First-principles data

With PBEsol, we obtain for Al5NAs2Sb2 (space group Cm, No. 8) (external pressure of 0.5 GPa) a reflectance at 589 nm of 33.11 %, a refractive index at 589 nm of 3.664, an extinction coefficient at 589 nm of 0.399, a refractive index at 193 nm of 1.145 and an extinction coefficient at 193 nm of 2.428.
With PBEsol, we obtain for TiMn4Al (space group F-43m, No. 216) (biaxially strained by -1.5% in the (111) plane) a reflectance at 589 nm of 64.70 %, a refractive index at 589 nm of 3.196, an extinction coefficient at 589 nm of 4.314, a refractive index at 193 nm of 0.918 and an extinction coefficient at 193 nm of 2.025.